First-principles data

r2SCAN predicts that a hydroxyl's O at interstitial H (charge +1) in amorphous InGaZnO₄ (remark: such values missed their lab check; a learned potential made the glass; some sites aren't minima in HSE06; some sites include a lasting rearrangement of the glass) has an average magnitude of C_Q = e²qQ/h for ¹⁷O over the 11 sites with a bonding environment of 1 In and 2 Zn of 5.10 MHz.